First-principles data

Formula; Space group; Functional; Remark; Magnetic moment [μB/atom]
CsLa₂RuTe₂; P3̄m1; r2SCAN; the magnetic order is undecided; 0.17